At the DFT (PBE) level, TaNbWRu9 (P3m1) (remark: doubtful: it includes the strain energy of another functional's geometry) shows an energy of mixing from TaNb2Ru9 and TaW2Ru9 in the P-3m1 structure of -1.156 meV/atom.